CuNi7C2 (P4/mmm) | PET-OMat-S (machine-learned potential) | lowest optical phonon at the zone centre (negative if imaginary) 43.84 cm⁻¹